First-principles data

DFT (r2SCAN) predicts that Cu substituting for Zn in Sr2NiZn2P3 (P63/mmc) (1 in 12) (remark: doubtful) has a spin polarisation near the Fermi level of -21.48 % and a largest spin moment on one atom of 0.279 μB.